Compound, Symmetry, Case, Method, Remark, Result
wurtzite-stannite MnCu2SiS4, -, -, LDA, doubtful, reciprocal of the direction-averaged inverse hole effective mass 0.744 m_e
hexagonal Ba2LiNaAs2, P-62m, "point defect Se_As (next to 6 Ba and 3 Na), sublattice concentration 1/12", rSCAN, "doubtful: the moment doesn't fit the electron count, so bands are partly filled on this k-mesh", calculated largest gap near EF 1.045 eV; calculated energy separation between the highest filled and lowest empty states 0.000 eV